PdNb₆TaSe [P4/nmm, tetragonal] / rev-vdW-DF2 / E_f: -0.23 eV/atom
Ti₂RhTe₄ [C2/m, monoclinic] / r²SCAN / maximum local magnetic moment: 0.72 Bohr magnetons / saturation magnetisation μ_0M_s: 0.00 T / abs((N_↑ − N_↓)/(N_↑ + N_↓)) at EF: 0.00 % / min(E_non-FM) − EFM: -21 meV per magnetic atom